Computed values

Formula	Symmetry	Method	Remark	ΔHf [eV per atom]
Bi4Sb3Se	Pm	HSE06 hybrid DFT	doubtful: it relaxed to a cell whose proportions differ from the given one's by over 8%	0.0